When Mg4SnSiO8 (F-43m) is calculated with r2SCAN, the electron effective mass is 0.36 m₀. When MgBi2F12 (P-1) is calculated with rVV10, the electron effective mass is 0.86 m₀. When TlHCl2 (R-3m, rhombohedral) is calculated with WC, the electron effective mass is 0.65 m₀. We ran PBEsol on CuInSiO4 (Imma) (remark: doubtful: the gap is so narrow that the bands may be inverted) and found that its electron effective mass is 0.73 m₀. We ran PBEsol on Cs2MgI3Cl (Immm, orthorhombic) and found that its electron effective mass is 0.41 m₀. We ran r²SCAN+D3(BJ) on Sr2SeI2 (P-3m1, trigonal) and found that its electron effective mass is 0.56 m₀. We ran WC on Ca2SiGeO6 (Fm-3m, cubic) and found that its electron effective mass is 0.31 m₀. We ran r2SCAN on Ga5NAs4 (I-4m2) and found that its electron effective mass is 0.04 m₀. We ran LDA on BeHgS2 (R3m, rhombohedral) and found that its electron effective mass is 0.13 m₀. When GaAl4P5 (I-4, tetragonal) is calculated with LDA (remark: doubtful), the electron effective mass is 0.33 m₀. When CsK3Zn2Se4 (Cm, monoclinic) is calculated with r2SCAN, the electron effective mass is 0.26 m₀. When MgBeZnTe3 (P3m1, trigonal) is calculated with PBEsol, the electron effective mass is 0.14 m₀. When MgCd3Zn2Se6 (P3m1, trigonal) is calculated with PBEsol, the electron effective mass is 0.09 m₀. We ran rVV10 on InGaTe5 (Cmc21, orthorhombic) and found that its electron effective mass is 0.15 m₀. We ran PBEsol+D3 on GaB5P6 (P31m, trigonal) and found that its electron effective mass is 0.30 m₀. We ran r2SCAN on Cu2CrAlO4 (C2/m, monoclinic) and found that its electron effective mass is 0.89 m₀.